We ran DFT-r2SCAN on one-dimensional long-period superstructure PdCu₃(0 0 1) surface (P4/mmm) and found that its surface energy γ is 1.77 J m⁻².